Simulation summary

| crystal | space group | system | functional | remark | result |
|---|---|---|---|---|---|
| RuIn3 | - | thin (100)-oriented layer, ≈7-Å-thick layer | LDA | - | mean density of states in a window of roughly ±0.2 eV centred on E_F 0.540 states/eV per atom |
| Ni3AgSn3 | Cm | (010) surface, 10.2 Å film | WC | - | mean density of states in a window of roughly ±0.2 eV centred on E_F 0.684 states/eV per atom |
| Ca2LaAu2 | - | (101) film, about 8 Å thick (on the ordered crystal's own axes), with Ba for the outermost Ca | r2SCAN | - | mean density of states in a window of roughly ±0.2 eV centred on E_F 0.856 states/eV per atom |
| Sc2Ta3C4 | C2/m | - | optB88-vdW | - | mean density of states in a window of roughly ±0.2 eV centred on E_F 0.319 states/eV per atom |
| Mg2TiAu3 | P4/mmm | - | PBEsol | - | mean density of states in a window of roughly ±0.2 eV centred on E_F 0.538 states/eV per atom; spin polarization near E_F 20.20 %; largest atomic spin magnetic moment 0.584 μB |
| NaNiO2 | Pmmn | - | LDA | - | mean density of states in a window of roughly ±0.2 eV centred on E_F 0.276 states/eV per atom |
| Sc3SnO | P4/mbm | (100) surface, 12.3 Å film | r2SCAN+rVV10 | - | mean density of states in a window of roughly ±0.2 eV centred on E_F 0.899 states/eV per atom |
| Fe6PtNi2 | C2/m | - | AM05 | - | mean density of states in a window of roughly ±0.2 eV centred on E_F 0.919 states/eV per atom; spin polarization near E_F -31.23 %; largest atomic spin magnetic moment 2.571 μB |
| La2Ir(10-10) surface | P-3m1 | t_film = 7.3 Å | r2SCAN+SOC | - | mean density of states in a window of roughly ±0.2 eV centred on E_F 1.215 states/eV per atom |
| V3Au2 | I4/mmm | (110) surface, 4.3 Å film | HISS | - | mean density of states in a window of roughly ±0.2 eV centred on E_F 0.560 states/eV per atom |
| KAgInCl6(100) surface | C2 | t_film = 3.5 Å | HSE06 | - | mean density of states in a window of roughly ±0.2 eV centred on E_F 0.161 states/eV per atom |
| LaScRhSi2 | I-4m2 | - | LDA | - | mean density of states in a window of roughly ±0.2 eV centred on E_F 0.502 states/eV per atom |
| V2Al3 | - | thin (100)-oriented layer, around 9 Å thick, {310} surface in the parent cubic setting | r2SCAN | - | mean density of states in a window of roughly ±0.2 eV centred on E_F 0.698 states/eV per atom |
| Y2IrNi | Amm2 | - | HSE12 | - | mean density of states in a window of roughly ±0.2 eV centred on E_F 0.449 states/eV per atom; avg. Fermi velocity v_F 5.055 10⁵ m/s |
| Sr2Pd2Bi3(100) surface | C2/m | t_film = 10.6 Å | PBEsol | - | mean density of states in a window of roughly ±0.2 eV centred on E_F 0.319 states/eV per atom |
| SrIrBN | P4/nmm | (100) surface, 9.4 Å film | rMS-RPBEl | - | mean density of states in a window of roughly ±0.2 eV centred on E_F 0.602 states/eV per atom |
| Ti4W(001) surface | P2_1/m | t_film = 20.7 Å | PBEsol | - | mean density of states in a window of roughly ±0.2 eV centred on E_F 1.597 states/eV per atom |
| Ag2MoBr6 | R-3 | - | r2SCAN | - | mean density of states in a window of roughly ±0.2 eV centred on E_F 0.549 states/eV per atom; spin polarization near E_F 96.87 %; largest atomic spin magnetic moment 1.956 μB |
| CrRhAs | P-62m | (10-10) surface, 5.5 Å film | PBEsol | not the ground state | mean density of states in a window of roughly ±0.2 eV centred on E_F 0.839 states/eV per atom; spin polarization near E_F 32.64 %; largest atomic spin magnetic moment 3.255 μB |
| CaZnIn4(110) surface | Cmcm | t_film = 8.6 Å | r2SCAN | doubtful | mean density of states in a window of roughly ±0.2 eV centred on E_F 0.365 states/eV per atom |
| ThPd2Ge2 | - | thin (100)-oriented layer, approx. thickness 8 Å, Ga instead of the outermost Ge | r2SCAN | - | mean density of states in a window of roughly ±0.2 eV centred on E_F 0.521 states/eV per atom |
| LaZnRhGe2 | I-4m2 | (100) surface, 8.3 Å film | BEEF-vdW | - | mean density of states in a window of roughly ±0.2 eV centred on E_F 0.595 states/eV per atom |
| Ta2MoN3 | P-62m | - | r2SCAN-L | - | mean density of states in a window of roughly ±0.2 eV centred on E_F 0.662 states/eV per atom |
| La7Bi3N2(010) surface | Cmmm | t_film = 12.7 Å | HSE06 | - | mean density of states in a window of roughly ±0.2 eV centred on E_F 0.630 states/eV per atom |